First-principles data

| Crystal | System | Theory | Remark | Net s spin on the atom (in its PAW sphere) [electrons] | Net p spin on the atom (in its PAW sphere) [electrons] | Net d spin on the atom (in its PAW sphere) [electrons] |
|---|---|---|---|---|---|---|
| amorphous InGaZnO4 of low density (5.53 g/cm³) | Zn atom (neighbours O at 1.89 and 1.93 Å; H at 1.68 and 1.75 Å; nearest metal Ga at 3.15 Å; 1.68 Å from the defect) at an O vacancy holding two H (charge +1; as two H on metals; the missing O was bonded to 1 Ga and 2 Zn; nearest metals Zn at 1.8 Å, Ga at 2.2 Å, Zn at 2.5 Å, Zn at 3.3 Å and Ga at 3.7 Å) | LAK on r2SCAN geometries | a learned potential made the glass; the structure isn't a minimum in HSE06; this form is never the stable one in HSE06 | -0.012 | 0.007 | 0.057 |